Calculated properties

HSE06+rVV10 on r²SCAN+rVV10 geometries run on isolated scandium atom on a free-standing hexagonal BN monolayer with a single nitrogen vacancy (remark: the same calculation in r2SCAN+rVV10 missed its lab check) finished: ETS − E_free atom for penetration through the sheet = 0.71 eV, energy of the penetration transition state referenced to the adatom on the pristine sheet = 1.00 eV
RPBE on r²SCAN+rVV10 geometries run on single Mo atom on freestanding 1H-MoS2 monolayer with two adjacent S column vacancies (four S atoms missing) (remark: the same calculation in r2SCAN+rVV10 missed its lab check; a lower path may be missing) finished: ETS − E_free atom for penetration through the sheet = -2.24 eV, energy of the penetration transition state referenced to the adatom on the pristine sheet = -1.42 eV
RPBE on r²SCAN+rVV10 geometries run on single Nb adatom on suspended graphene with a tetravacancy made by removing one C atom and its three neighbours, each of its 6 edge atoms terminated by one H (remark: the same calculation in r2SCAN+rVV10 missed its lab check) finished: ETS − E_free atom for penetration through the sheet = -2.24 eV, energy of the penetration transition state referenced to the adatom on the pristine sheet = -1.51 eV
r²SCAN+rVV10 run on isolated tin atom on a free-standing hexagonal BN monolayer with a single boron vacancy (remark: this method missed its lab check; the path didn't fully converge) finished: ETS − E_free atom for penetration through the sheet = -3.73 eV, transition-state energy for passing through the sheet, relative to bulk Sn = -0.34 eV, energy of the penetration transition state referenced to the adatom on the pristine sheet = -3.17 eV
r²SCAN+rVV10 run on one Ti atom on free-standing monolayer GaS with one S vacancy in the upper face (remark: this method missed its lab check) finished: ETS − E_free atom for penetration through the sheet = -2.13 eV, transition-state energy for passing through the sheet, relative to bulk Ti = 2.74 eV, energy of the penetration transition state referenced to the adatom on the pristine sheet = -0.92 eV
rev-vdW-DF2 on r²SCAN+rVV10 geometries run on one V atom on defect-free freestanding single-layer InSe (remark: the same calculation in r2SCAN+rVV10 missed its lab check; the highest hop lies on one face, not in the crossing) finished: ETS − E_free atom for penetration through the sheet = -1.66 eV
RPBE-D3(0) on r²SCAN+rVV10 geometries run on individual O atom on a suspended, defect-free single-layer h-BN membrane (remark: r2SCAN+rVV10 missed the one such barrier measured; bonds of the sheet break open; partly strain, at r2SCAN+rVV10's lattice constant) finished: TS energy for crossing the sheet (free-atom reference) = 1.99 eV, energy relative to ½ O2 (at the transition state for passing through) = 4.87 eV
RPBE on r²SCAN+rVV10 geometries run on one Re atom on free-standing pristine monolayer InSe (remark: the same calculation in r2SCAN+rVV10 missed its lab check; may not be converged; a second code binds it more weakly) finished: ETS − E_free atom for penetration through the sheet = 0.01 eV